HSE06 with spin-orbit coupling where it matters gives P₂SnTeZn₂ (space group I4̄m2) a me* of 0.16 mₑ.

r2SCAN+rVV10, without spin-orbit coupling, over all directions gives orthorhombic Sb2Se3 (space group Pnma) a me* of 0.40 mₑ. Experiment gives it an electron mass of 2.2 m_e.

r2SCAN, without spin-orbit coupling, over all directions predicts that SiO2 (space group P212121) has a me* of 0.55 mₑ. In the lab, SiO2 (amorphous) shows an electron mass of 0.5 m_e (film, tunnelling effective mass, thermally grown thin oxide, Fowler-Nordheim tunnelling).

HSE06 with spin-orbit coupling where it matters, over all directions predicts that GaAlSi2As2 (space group P3m1) has a me* of 0.37 mₑ.

HSE06 with spin-orbit coupling where it matters, over all directions gives wurtzite zinc(II) oxide (space group P6₃mc) a me* of 0.26 mₑ. When ZnO (P63mc) is measured, the electron mass is 0.27 m_e (hexagonal, 300 K).

r2SCAN, without spin-orbit coupling, over all directions gives Sr2CdH4F2 (space group I4/mmm) a me* of 0.45 mₑ.

r2SCAN, over all directions predicts that BaCd3Sn4P8 (space group P-4) has a me* of 0.10 mₑ.

r2SCAN gives HKTe (space group Pbca) a me* of 1.02 mₑ.

r2SCAN+rVV10, without spin-orbit coupling, over all directions predicts that chalcopyrite cadmium silicon arsenide has a me* of 0.09 mₑ.

HSE06 with spin-orbit coupling where it matters, over all directions predicts that Ca2GeTeO7 (space group Imma) (carriers: both) has a me* of 0.36 mₑ.

HSE06 with spin-orbit coupling where it matters, over all directions predicts that Zn2PdO3 (space group Immm) (carriers: electrons) has a me* of 0.45 mₑ.

r2SCAN gives AlGeNNa₂O₃ (space group Pmn2₁) a me* of 0.37 mₑ.

HSE06 with spin-orbit coupling where it matters, over all directions gives magnesium selenide (space group P6₃/mmc) a me* of 0.42 mₑ.

r2SCAN+rVV10, without spin-orbit coupling, over all directions gives bismuth scandate (space group R3c) a me* of 0.69 mₑ.

HSE06 with spin-orbit coupling where it matters, over all directions predicts that antimony telluroiodide (space group Pnma) (carriers: electrons) has a me* of 0.39 mₑ.

r2SCAN+U, without spin-orbit coupling, over all directions predicts that La2CoMnO6 (space group P21/c) has a me* of 1.39 mₑ.